Simulation summary

1. bare Cu(111), surface Cu atom (bonded to 9 Cu, and to Pt of the adsorbate; 0.1 Å above the adsorbate-free surface's top heavy atom; one of 3 alike) beside the adsorbed product of the step Pt(MeCp)Me3 → Pt(MeCp)Me2* + Me*, coverage 1.14 per nm²: r2SCAN+rVV10 (remark: the product may have lower forms) smallest bonded Cu–Cu distance 2.48 angstrom, max. Cu-Cu bond distance 2.57 angstrom, Cu(surface)-Pt(adsorbate) bond distance 2.69 angstrom